{"compound": "otherwise uncovered germanium (001) surface with 2×1 periodicity", "system": "reaction NH2* → NH* + H* (decomposition of an adsorbed fragment; the group's H moves to a surface Ge atom that is two bonds from its site, and its N atom bonds to a surface Ge atom that is bonded to its site) at neighbouring atoms of two dimers in one row (Ge-NH2 and Ge-H), 2.56 nm² cell", "method": "r2SCAN+rVV10", "remark": "a state with two lone dangling bonds may have a lower, spin-polarized form; its electronic state is in doubt", "H-Ge bond length of the newly formed bond in the product [Å]": 1.54, "N-Ge bond length of the newly formed bond in the product [Å]": 1.89}